Calculations on missing O atom with N added, near the boundary of amorphous Al2O3 on amorphous InGaZn4O7 (0.2 Å into the amorphous Al2O3 from interface 1) with r²SCAN (remark: one site in one model; shallow levels aren't counted; a charge that is stable in HSE06 wasn't tried in r2SCAN) yield a stable charge with the Fermi level at the VBM of amorphous InGaZn4O7 of 1 e and a stable charge with the Fermi level at the CBM of amorphous InGaZn4O7 of -1 e.